Simulation summary

- the reaction Ru(CO)3* → Ru(CO)2* + CO* on Ru(0001): r2SCAN+rVV10//rev-vdW-DF2 (remark: the same calculation in rev-vdW-DF2 missed its lab check; only an estimate, as no saddle converged) activation energy (E<sub>a</sub>) relative to the adsorbed reactant state 0.24 eV